Simulation summary

Task: estimate the transition-state theory on optB88-vdW//r²SCAN+rVV10 (no better than guessing on published processes) result for the initial uptake of tricarbonyl(trimethylenemethane)ruthenium after the inhibitor butanal (100 Pa; a layer with a one-molecule gap in each cell wherever it stays) on bare C54-TiSi<sub>2</sub>(001) substrate against an amorphous SiO<sub>2</sub> substrate with 4.1 × 10¹⁴ OH/cm² (precursor partial pressure 10 Pa) (remark: r2SCAN+rVV10 missed its lab check on sticking probabilities; first steps on ideal surfaces, not a film's selectivity; one patch of a glass that a learned potential made; the limits are for a further step that takes 1 s or no time; the reference surface relaxed to a lower form; the slab has a lower form; this approach missed its lab check on selectivity; uptake on TiSi2(001) may be too low).
Answer: log₁₀ of uptake rate on TiSi<sub>2</sub>(001) over SiO<sub>2</sub> (lower limit, 250 °C) -10.1 and upper bound of the log10 uptake-rate ratio of TiSi<sub>2</sub>(001) to SiO<sub>2</sub> at 250 °C -7.8